Calculated properties

Task: estimate the rigid-ion Morse (force field) result for cubic tin dioxide (No. 205).
Answer: θ_D^el 615.4 K
In the lab, SnO2 (P42/mnm) shows a Debye temperature of 570 K.

Task: estimate the PET-OMAD-S (machine-learned potential) result for Sc4In3N7 (No. 160).
Answer: θ_D^el 622.8 K

Task: estimate the LDA result for Cd2AsBr (No. 166).
Answer: θ_D^el 190.2 K

Q: What does GFN1-xTB (tight binding) give for Al8PAs7 (Pm)?
A: The θ_D^el is 333.4 K.

Task: estimate the MACE-MPA-0+D3(BJ) (machine-learned potential) result for In2Ga3AlN6 (No. 8).
Answer: θ_D^el 524.5 K

Q: What does PET-OMat-S (machine-learned potential) give for InGa2BSb4 (No. 25)?
A: The θ_D^el is 239.9 K.

Q: What does LDA give for rock-salt germanium selenide?
A: The θ_D^el is 357.2 K.

Q: What does r²SCAN give for AlB2-type scandium diboride (No. 191)?
A: The θ_D^el is 1124 K.
In experiments on it, the Debye temperature is 1020 K (AlB2 type).

Task: estimate the GGA-PBE result for Pb6S3SeTe2 (No. 12).
Answer: θ_D^el 196.9 K

Task: estimate the r²SCAN result for KLaSn2O6 (P4/mmm).
Answer: θ_D^el 539.7 K

Q: What does MACE-MPA-0 (machine-learned potential) give for In3PAs2 (Imm2)?
A: The θ_D^el is 235.3 K.

Q: What does GGA-PBE give for M-yttrium tantalate (No. 15)?
A: The θ_D^el is 432.7 K.

Q: What does PET-OMat-S (machine-learned potential) give for wurtzite beryllium selenide?
A: The θ_D^el is 458.1 K.

Task: estimate the SevenNet-0 (machine-learned potential) result for ordered SnGe0.5Si1.5N4 (No. 6).
Answer: θ_D^el 500.1 K

Task: estimate the GGA-PBE result for bcc Fe (Im-3m).
Answer: θ_D^el 476.6 K
In experiments on it, the Debye temperature is 477 K (from elastic constants, low-temperature limit).

Q: What does r²SCAN give for WRu2 (No. 164)?
A: The θ_D^el is 357.3 K.

Q: What does GGA-PBE give for HfVN2 (P-6m2)?
A: The θ_D^el is 558.0 K.

Task: estimate the GGA-PBE result for wurtzite aluminum phosphide.
Answer: θ_D^el 535.4 K
Experimentally, AlP (F-43m) has a Debye temperature of 687 K (300 K).

Q: What does GGA-PBEsol give for Cd6S5Se (No. 115)?
A: The θ_D^el is 211.9 K.

Task: estimate the GFN1-xTB (tight binding) result for Ga7BN8 (No. 6).
Answer: θ_D^el 491.1 K

Q: What does SevenNet-0 (machine-learned potential) give for sodium bismuthate (No. 12)?
A: The θ_D^el is 268.6 K.

Task: estimate the GGA-PBEsol result for scandium disilicate (No. 12) (on the lattice of Er2Si2O7).
Answer: θ_D^el 584.7 K

Q: What does PET-OMAD-S (machine-learned potential) give for ordered GaP0.25Sb0.75 (No. 25)?
A: The θ_D^el is 262.0 K.

Q: What does PET-OMat-S (machine-learned potential) give for niobium phosphide (No. 187)?
A: The θ_D^el is 558.2 K.

Q: What does GGA-PBE give for Ga3P2As (P3m1)?
A: The θ_D^el is 387.5 K.

Task: estimate the r²SCAN result for ordered AlAs0.5Sb0.5 (No. 115).
Answer: θ_D^el 343.5 K

Q: What does GGA-PBEsol give for TiNb2TaC4 (No. 10)?
A: The θ_D^el is 736.9 K.

Q: What does r²SCAN give for ordered Ge0.75Sn0.25 (No. 115)?
A: The θ_D^el is 310.1 K.

Task: estimate the GGA-PBE result for α-titanium.
Answer: θ_D^el 403.7 K
Experimentally, Ti (P63/mmc) has a Debye temperature of 420 K (α, calorimetric).

Task: estimate the GGA-PBE result for TaCu (P4/mmm).
Answer: θ_D^el 276.3 K

Q: What does SevenNet-l3i5 (machine-learned potential) give for Ca2In2O5 (No. 25)?
A: The θ_D^el is 355.9 K.

Q: What does GGA-PBEsol give for CdHgZnS3 (No. 156)?
A: The θ_D^el is 220.0 K.